First-principles data

formula, symmetry, system, functional, binding energy of the complex (> 0 is attractive) for Fermi level at the host's own trapped hole's level [eV], binding energy of the complex (> 0 is attractive) for Fermi level in the middle of the gap [eV], binding energy of the complex (> 0 is attractive) for neutral defects [eV]
polar orthorhombic hafnium oxide, Pca21, pair made of a F atom occupying an O lattice site and a Si atom occupying a Hf lattice site, HSE06, 0.11, 0.79, 1.20